Computed values

YNiBN (P4/nmm, no. 129) | DFT (r2SCAN) | theoretical band gap: 0.0 eV
SrIn3 (Cmcm, no. 63) | DFT (r2SCAN) | field gradient Vzz (Sr): 1.28 ×10²¹ V/m² | field gradient's asymmetry (Sr): 0.43 | quadrupole coupling size (Sr): 9.46 MHz | highest NQR line (Sr): 1.55 MHz
Cs2CeS3 (Cmcm) | hybrid DFT (HSE06) | theoretical least direct gap: 2.29 eV | theoretical band gap with spin-orbit coupling: 2.15 eV | theoretical least direct gap with spin-orbit coupling: 2.15 eV
Cs9InO4 (I4/mcm, no. 140) | r2SCAN+rVV10 | mean Bader basin volume (Cs): 77.0 Å³ | mean Bader basin volume (In): 15.3 Å³ | mean Bader basin volume (O): 19.2 Å³
MnAlF5 (Immm, no. 71) | r2SCAN+U | Neel temperature: 0.65 K | mean field temperature: 4.8 K | Curie Weiss temperature: -6.0 K | magnon bandwidth: 0.55 meV | fastest magnon speed: 0.28 km/s [expt.: MnAlF5 (phase not stated): Néel temperature = 2.35 K (NMR), Curie-Weiss temperature = -6 K (magnetic susceptibility)]
Sr3TiVO7 (I4mm) | DFT (r2SCAN) | mean spins with what they induce (V): 0.87 μB
SrIrCu2 (R3m, no. 160) | DFT (r2SCAN) | volume: 21 Å³/atom
Ca2IrO4 (Pbca) | hybrid DFT (HSE06) | sizes of the largest moments within atomic spheres (Ir): 0.46 μB | sizes of the largest moments within atomic spheres (O): 0.11 μB
CaInSn (P63/mmc, no. 194) | DFT (r2SCAN) | electrons per atom (filled shells, In 5s): 1.2 | band centre from the Fermi level (filled shells, In 5s): -6.56 eV | electrons per atom (filled shells, In 5p): 2.4 | band centre from the Fermi level (filled shells, In 5p): -3.51 eV | electrons per atom (filled shells, Sn 5s): 1.4 | band centre from the Fermi level (filled shells, Sn 5s): -7.84 eV
Cs4ZnP2 (R-3m, no. 166) | r2SCAN+rVV10 | electron mass (in the ab plane): 0.36 m_e | electron mass (along c): 0.30 m_e
Sr2Cu(HSeO3)2(SeO3)2 (P-1) | r2SCAN+U | electrons per atom (filled shells, O 2p): 5.0 | band centre from the valence band top (filled shells, O 2p): -2.61 eV
KLu(SO4)2 (R-3, no. 148) | DFT (r2SCAN) | hole mass (in the ab plane): 6.2 m_e | hole mass (along c): 6.2 m_e
LiTl2MgCl5 (Cmc21, no. 36) | r2SCAN+rVV10 | mean Bader basin volume (Li): 3.6 Å³ | mean Bader basin volume (Tl): 29.7 Å³ | mean Bader basin volume (Mg): 5.7 Å³ | mean Bader basin volume (Cl): 31.6 Å³
SrTa2S6 (C2/m, no. 12) | r2SCAN+rVV10 | field gradient Vzz (Sr): 3.29 ×10²¹ V/m² | field gradient's asymmetry (Sr): 0.42 | quadrupole coupling size (Sr): 24.3 MHz | highest NQR line (Sr): 3.99 MHz | field gradient Vzz (Ta): 11.1 ×10²¹ V/m² | field gradient's asymmetry (Ta): 0.51
Co4PdPt3 (C2/m, no. 12) | DFT (r2SCAN) | magnetic moment: 1.2 μB/atom
MgZn2Ga (P4/mmm, no. 123) | DFT (r2SCAN) | nearest neighbours (Mg–Zn): 2.84 Å | nearest neighbours (Zn–Ga): 2.84 Å
TaMo (Cmmm, no. 65) | DFT (r2SCAN) | interband ε2 (0.5 eV): 40 | interband ε2 (0.75 eV): 32 | interband ε2 (1 eV): 28 | interband ε2 (1.25 eV): 26 | interband ε2 (1.5 eV): 27 | interband ε2 (2 eV): 24
MgNi7Sb2 (I4/mmm) | DFT (r2SCAN) | volume: 14 Å³/atom
Pa6PS5 (C2/m, no. 12) | DFT (r2SCAN) | formation energy: -1.7 eV/atom
MgRuZn6 (C2/m, no. 12) | DFT (r2SCAN) | nearest neighbours (Zn–Zn): 2.54 Å | nearest neighbours (Ru–Zn): 2.61 Å | nearest neighbours (Mg–Ru): 2.66 Å
ZnH2Cl2 (P42/mmc, no. 131) | r2SCAN+rVV10 shifted to the HSE06 gap | refractive index at 589 nm (across c): 1.69 | refractive index at 589 nm (along c): 1.67
C24H32CuN4O6 (P-1, no. 2) | hybrid DFT (HSE06) | sizes of the largest moments within atomic spheres (Cu): 0.73 μB
Y3Mn2C6 (P63/m) | DFT (r2SCAN) | states at the Fermi level: 0.19 per eV per atom
Cu2CdGeSe2S2 (C2, no. 5) | DFT (r2SCAN) | gap slope with pressure: 50.9 meV/GPa | theoretical gap slope with log volume: -3.57 eV | theoretical least direct gap slope with log volume: -3.57 eV | hydrostatic bulk modulus: 70.2 GPa
SrPd3Ag9 (C2/m, no. 12) | DFT (r2SCAN) | mean Bader charge (Sr): 1.46 e | mean Bader charge (Pd): -0.35 e | mean Bader charge (Ag): -0.05 e
Fr2KBr3 (P-3m1, no. 164) | r2SCAN+rVV10 | volume: 44 Å³/atom
Lu(OH)2Cl (P21/m) | r2SCAN+rVV10 | electron effective mass: 1.00 m_e
KGa3I8 (C2/m, no. 12) | r2SCAN+rVV10 | energy above hull: 56 meV/atom | cohesive energy: 2.49 eV/atom | density: 4.04 g/cm³ | formation energy with spin-orbit coupling: -0.670 eV/atom
Ti6ZnGa2 (C2/m, no. 12) | DFT (r2SCAN) | states at the Fermi level per eV per atom of its element (Ti 3d): 0.94 | states at the Fermi level per eV per atom of its element (Zn 3d): 0.010 | states at the Fermi level per eV per atom of its element (Ga 4s): 0.013 | states at the Fermi level per eV per atom of its element (Ga 4p): 0.21
Rb2HoBiSe4 (P2/m) | r2SCAN+rVV10 shifted to the HSE06 gap | refractive index at 589 nm (nearly perpendicular to the ab plane): 2.62 | refractive index at 589 nm (at 5° from a): 2.96 | refractive index at 589 nm (along b): 2.96
Ba2Mg4GaGe3 (P-4m2) | DFT (r2SCAN) | mean Bader basin volume (Ba): 28.4 Å³ | mean Bader basin volume (Mg): 7.8 Å³ | mean Bader basin volume (Ga): 33.3 Å³ | mean Bader basin volume (Ge): 42.8 Å³
V2FePt (P4/mmm) | DFT (r2SCAN) | electrons per atom (filled shells, V 3d): 3.9 | band centre from the Fermi level (filled shells, V 3d): -1.98 eV | electrons per atom (filled shells, Fe 3d): 6.8 | band centre from the Fermi level (filled shells, Fe 3d): -2.31 eV | electrons per atom (filled shells, Pt 5d): 8.9 | band centre from the Fermi level (filled shells, Pt 5d): -4.29 eV